Simulation summary

ωB97X-D3(BJ) gives gaseous SeH(OtBu)⁻ (doublet, anion of: (tert-butoxo)hydridoselenium) a Hirshfeld charge on Se of -0.39 e, a net Hirshfeld charge on the single-atom hydrogen ligand of the central selenium of -0.01 e, a Hirshfeld partial charge of the tert-butoxo ligand of -0.60 e, a Hirshfeld spin population ρ_spin(Se) of 0.57, a Hirshfeld spin density on the terminal H of the central Se atom of 0.01 and a Hirshfeld spin population on the tert-butoxide ligand of 0.41.

ωB97X-D3(BJ) predicts that gaseous SeOCl⁻ (triplet, anion of: chlorooxoselenium) (remark: a ground state's spin is unsure) has a Hirshfeld charge on Se of 0.12 e, a Hirshfeld charge on O of -0.37 e, a Hirshfeld charge on Cl of -0.75 e, a Hirshfeld spin population ρ_spin(Se) of 1.28, a Hirshfeld spin population ρ_spin(O) of 0.67 and a Hirshfeld spin population ρ_spin(Cl) of 0.05.

ωB97X-D3(BJ) gives gaseous SeEt2 (name: diethylselenium) a Hirshfeld charge on Se of -0.02 e and a Hirshfeld charge on each ethyl group of 0.01 e.

ωB97X-D3(BJ) gives gaseous Se(NCO)2 (name: bis(isocyanato)selenium) a Hirshfeld charge on Se of 0.29 e and a Hirshfeld charge on each isocyanato ligand of -0.15 e.

ωB97X-D3(BJ) predicts that gaseous SeI4 (name: selenium tetraiodide) has a Hirshfeld charge on Se of 0.29 e, an algebraically smallest Hirshfeld charge of an individual iodine atom of -0.25 e and a maximum I partial atomic charge (Hirshfeld) of 0.10 e.

ωB97X-D3(BJ) gives gaseous SeCl(OEt)⁻ (doublet, anion of: chloro(ethoxo)selenium) a Hirshfeld charge on Se of -0.06 e, a Hirshfeld charge on Cl of -0.62 e, a partial charge of the coordinated ethoxy group in the Hirshfeld scheme of -0.32 e, a Hirshfeld spin population ρ_spin(Se) of 0.75, a Hirshfeld spin population ρ_spin(Cl) of 0.09 and a Hirshfeld spin population on the ethoxy ligand of 0.16.